1. InGaZnO$_{4}$ in the amorphous phase, O atom (bonded to 2 In and 1 Ga; 3.54 Å from the defect) at an O vacancy holding one H (charge +1; as H on metal; the missing O was bonded to 2 In and 1 Zn; nearest metals In at 2.0 Å, In at 2.2 Å, Zn at 2.6 Å, Ga at 3.4 Å and Ga at 3.6 Å): DFT-r2SCAN (remark: not checked against measurements; a learned potential made the glass; includes a lasting rearrangement of the glass; without the cell's charged background, about 0.2 eV higher per unit of positive charge; with the core hole its sign may differ) initial-state O 1s binding-energy shift (relative to its element's mean in the defect-free film) -0.44 eV, initial-state O 1s binding-energy shift (relative to the same atom without the defect) 0.20 eV